DFT results

CrMnNb$_{2}$P$_{2}$ (100) [Pmn2$_{1}$, orthorhombic] (7.0 Å slab) was studied in MACE-MPA-0 (machine-learned potential), where its surface formation energy equals 2.1 J/m2. Within PBEsol, HfN$_{2}$Ti (11$\bar{2}$0) [P$\bar{6}$m2, hexagonal] (4.6 Å slab) (remark: doubtful: it includes the strain energy of another functional's geometry) is found to have a surface formation energy of 3.0 J/m2.